tetragonal ordered AgIn0.5Ga0.5S2 in No. 82, +1.8% shear strain between [001] and [100] by HSE06@PBE → theoretical Eg (direct) 1.657 eV
tetragonal ordered Ge0.5Si0.5S2 in No. 82, -1.5% uniaxial strain along [001] by GW (G0W0@PBE) → theoretical energy gap 3.86 eV
Sn2HgSeTe2 in P-3m1 by revPBE → electronic density of states near the Fermi level (within about 0.2 eV) 0.361 states/eV per atom
orthorhombic BeIBr in No. 46 by PBE+D3(BJ) → ε(0) 4.4
trigonal NbMoN2 in No. 164 by rev-vdW-DF2 → electronic density of states near the Fermi level (within about 0.2 eV) 0.409 states/eV per atom, mean Fermi speed 5.890 10⁵ m/s
GeSi11 in Pmm2, +2% uniaxial strain along [010] by GFN1-xTB (tight binding) (remark: without LO-TO splitting) → highest phonon wavenumber at q = 0 (without LO–TO splitting) 439 1/cm
cubic TaCo in No. 221 by PBE (remark: not the ground state) → electronic density of states near the Fermi level (within about 0.2 eV) 0.662 states/eV per atom, mean Fermi speed 3.156 10⁵ m/s, spin polarisation near the Fermi level 22.45 %, VRH shear modulus G 76.63 GPa, aggregate Young's modulus Y (VRH) 205.2 GPa, C11 305.9 GPa
LiNbO3-type MgSiO3 by GW (G0W0@PBE) → theoretical energy gap 8.22 eV; vs experimental value: MgSiO3 (enstatite, Pbca): band gap = 8.8 eV (300 K, normal-incidence specular reflectance)